First-principles data

At the HSE06 ΔSCF on r2SCAN geometries level, a Ga atom (with a share of the trapped electrons; neighbours O at 1.85, 1.86 and 1.95 Å; nearest metal In at 2.62 Å; 1.54 Å from the defect) at an O vacancy (charge 0; the missing O was bonded to 2 In and 1 Ga; nearest metals Ga at 1.5 Å, In at 1.8 Å, In at 2.4 Å, Zn at 3.2 Å and Zn at 3.2 Å) in amorphous InGaZnO4 (cooled at 3 K/ps) (remark: not checked against measurements; a learned potential made the glass) shows a ΔE_B(Ga 2p) with respect to the pristine-film Ga average of -0.37 eV.